DFT results

We ran ωB97M-V/SMD//B3LYP-D4 on Si-C scission of SiF3-C6H5 by F⁻ in water, modelling a low-k film before or after plasma exposure (3 further explicit waters, etchant at 1 mol/L, associative path) (remark: this method missed its lab check; the change with temperature is unreliable) and found that its free energy of activation ΔG_act (80 °C, max. rise from reactants or any prior minimum) is 119.1 kJ mol⁻¹ and its log10 of the Eyring rate constant per bond (s⁻¹) at 80 °C and 1 M etchant is -4.7.